BEEF-vdW predicts that FeCoNi3 [Cmcm] has a density of states within about 0.2 eV of the Fermi energy of 0.909 states/eV per atom, a spin polarization ratio near the Fermi energy of -68.14 % and a largest atomic spin magnetic moment of 2.713 μ_B.